{"formula": "ordered Si0.5Ge0.5O2", "sg": "Cc", "case": "(001)-plane biaxial strain: +0.8%", "xc": "r2SCAN-L", "average volume per atom [A^3/atom]": 15.6}
{"formula": "LaLuNb2O8", "sg": "I-4", "xc": "r2SCAN+D3(BJ)-ATM", "E_f [eV atom⁻¹]": -3.42}
{"formula": "β-Li3Sb", "case": "[110]–[001] shear strain: +3.6%", "xc": "SevenNet-0 (machine-learned potential)", "total energy per atom referenced to zero strain [meV/atom]": 2.022, "stress in shear [GPa]": 1.023}
{"formula": "orthorhombic LaTaO4", "case": "(010)-plane biaxial strain: -1.2%", "xc": "PBEsol", "total energy per atom referenced to zero strain [meV/atom]": 4.765, "avg. in-plane stress (+ = tension) [GPa]": -4.802}
{"formula": "ordered Cd0.5Mg0.5S", "sg": "R3m", "xc": "vdW-DF-C09", "theoretical direct gap Eg,dir [eV]": 1.820}
{"formula": "KAs4O6Br", "sg": "P6/mmm", "xc": "r2SCAN0", "theoretical energy gap [eV]": 5.35}
{"formula": "WVC2", "sg": "Amm2", "xc": "SCAN", "remark": "doubtful: it includes the strain energy of another functional's geometry", "E_f [eV atom⁻¹]": -0.12}
{"formula": "Zn2TiGeO6", "sg": "R3", "xc": "N12", "average volume per atom [A^3/atom]": 9.7}
{"formula": "ZrNi6Al", "sg": "P4/mmm", "xc": "rMS-RPBEl", "average volume per atom [A^3/atom]": 12.0}
{"formula": "Zr3Pt2LiZn3", "sg": "P-62m", "case": "on the lattice of Zr3Pt2PdZn3", "xc": "r2SCAN", "theoretical energy gap [eV]": 0.00}
{"formula": "Ba3Al2WO9", "sg": "P-3m1", "xc": "r2SCAN", "remark": "without LO-TO splitting", "highest optical phonon frequency at Γ [cm⁻¹]": 772}
{"formula": "Ti4CN3", "sg": "Cmmm", "xc": "r2SCAN+SOC", "average volume per atom [A^3/atom]": 9.6}
{"formula": "LaRuGe2", "sg": "R-3m", "case": "at the lattice parameters of LaNiGe2", "xc": "r2SCAN", "lowest optical-branch frequency at the BZ center (negative for an imaginary mode) [cm⁻¹]": 101.8}
{"formula": "Ba2Co2RhAuB4", "sg": "C222", "xc": "PET-OMat-S (machine-learned potential)", "average volume per atom [A^3/atom]": 16.9}
{"formula": "Hg2Be4S3Se3", "sg": "P3m1", "xc": "SevenNet-0 (machine-learned potential)", "E_f [eV atom⁻¹]": -0.54}
{"formula": "Mg2Cd3S3Te2", "sg": "R3m", "case": "+0.8% uniaxial strain parallel to [11-20]", "xc": "r2SCAN+D4", "theoretical direct gap Eg,dir [eV]": 0.620}
{"formula": "Ni5Al", "sg": "Cmmm", "xc": "PBEsol", "average volume per atom [A^3/atom]": 10.7}
{"formula": "SrGa2O4", "sg": "C2", "xc": "PBEsol", "E_f [eV atom⁻¹]": -2.27}
{"formula": "Y2AuAg", "sg": "Amm2", "xc": "HSE06", "remark": "without LO-TO splitting", "highest optical phonon frequency at Γ [cm⁻¹]": 155}
{"formula": "BaZrO3", "sg": "I4/mcm", "case": "[110]–[001] shear strain: +3%", "xc": "r2SCAN", "static dielectric constant ε0": 51.0, "experiment": "unstrained BaZrO3 (Pm-3m): static permittivity 43 (ceramic, at 1 MHz)"}
{"formula": "CuAg3Ge2Se2Te4", "sg": "P1", "xc": "PET-OMat-S (machine-learned potential)", "bulk modulus B0 [GPa]": 43}
{"formula": "AlGaTe2", "sg": "Cm", "xc": "r2SCAN+D3(BJ)", "remark": "without LO-TO splitting", "highest optical phonon frequency at Γ [cm⁻¹]": 384}
{"formula": "Sc2InN3", "sg": "P-3m1", "xc": "r2SCAN", "modulus of rigidity (Hill average) [GPa]": 129.7, "E_VRH [GPa]": 321.0, "stiffness matrix element C11 [GPa]": 409.4, "stiffness matrix element C12 [GPa]": 111.9, "stiffness matrix element C13 [GPa]": 97.60}
{"formula": "ZnIn2SiO6", "sg": "R3", "xc": "LDA", "hole effective mass mh* harmonically averaged over directions [mₑ]": 2.085}
{"formula": "W4NiGaC2", "sg": "P-6m2", "xc": "vdW-DF-cx", "remark": "doubtful: it includes the strain energy of another functional's geometry", "E_f [eV atom⁻¹]": 0.10}
{"formula": "BaMgSe2", "sg": "Pmmn", "xc": "LDA", "E_f [eV atom⁻¹]": -1.66}
{"formula": "MoVRuC", "sg": "P-3m1", "xc": "r2SCAN", "near-Fermi-level density of states (DOS, window half-width ≈ 0.2 eV) [states/eV per atom]": 0.665}
{"formula": "Si5CGe4", "sg": "R3m", "xc": "PBEsol", "E_f [eV atom⁻¹]": 0.23}
{"formula": "BeMg2ZnTe4", "sg": "P-42m", "xc": "PBEsol", "speed of sound (longitudinal, polycrystalline) [km s⁻¹]": 3.877, "polycrystalline transverse sound velocity [km s⁻¹]": 1.980, "Debye temperature from elastic constants [K]": 215.1}
{"formula": "Rb2ZrClI2Br3", "sg": "Fmm2", "xc": "r2SCAN+rVV10+SOC", "remark": "doubtful", "conduction-band effective mass [mₑ]": 1.25}
{"formula": "CuPt4", "sg": "I4/m", "xc": "r2SCAN", "average volume per atom [A^3/atom]": 14.6}
{"formula": "Si4GeSn3", "sg": "Pmm2", "case": "+0.8% biaxial strain in the (010) plane", "xc": "PBEsol", "remark": "without LO-TO splitting", "highest optical phonon frequency at Γ [cm⁻¹]": 423}